Compound, Symmetry, Case, Method, Remark, Lowest optical phonon at the zone centre (negative if imaginary) [cm⁻¹]
BaZr4O9, Pmmn, -, rigid-ion Morse (force field), -, 24.04
Nb3WMo4 intermetallic, #123, -, MACE-MPA-0 (machine-learned potential), -, 61.26
CuInSn intermetallic, #216, -, DFT (LDA), -, 127.4
CoPt5Si3, I-4m2, -, DFT (r2SCAN), -, 74.11
PuGa2 intermetallic, #191, -, DFT (r2SCAN), doubtful, 48.67
LiYbRhSb, F-43m, -, SevenNet-0 (machine-learned potential), -, 87.84
As1 Ga4 P1 Sb2, #38, -, DFT (LDA), -, 44.44
Ti3Au, Pm-3m, on the lattice of Ti3Cu, EAM (force field), -, 145.9
yttrium scandium telluride YScTe, #129, -, DFT-PBEsol, -, 84.45
Pd5Li intermetallic, #65, -, PET-OMat-S (machine-learned potential), -, 110.0
V2W2C3, C2/m, -, PET-OMat-S (machine-learned potential), -, 111.5
FeNi5 intermetallic, #189, -, PET-OMat-S (machine-learned potential), -, 146.5
cubic GaSb, -, -1.6% biaxial strain in the (001) plane, PET-OMAD-S (machine-learned potential), -, 218.1
Zr2GeP3, P-4m2, -, DFT-PBEsol, -, 80.50
ZrCo5, F-43m, -, SevenNet-l3i5 (machine-learned potential), -, 74.77
L12 TiPd3, #221, -1.2% biaxial strain in the (111) plane, DFT (LDA), -, 146.0
sodium radium rhenium oxide NaRa2ReO6, #225, -, DFT-PBEsol, -, 50.00
NbV8Mo intermetallic, #12, -, MACE-MPA-0 (machine-learned potential), -, 129.0
potassium sodium zinc fluoride K2NaZnF6, #87, -, hybrid DFT (HSE06), -, -428.6
As1 Bi1 Hg1 Se1, #160, -, DFT-PBEsol, -, 12.67
Sn3SeTe2, P-3m1, -, PET-OMAD-S (machine-learned potential), -, 30.37
PdNi2 intermetallic, #12, -, EAM (force field), -, 125.5
Ag2CuAl6 intermetallic, #71, -, DFT-PBEsol, -, 93.21
MnCo3Pd2Ni2, P-4m2, -, DFT (r2SCAN), -, 119.8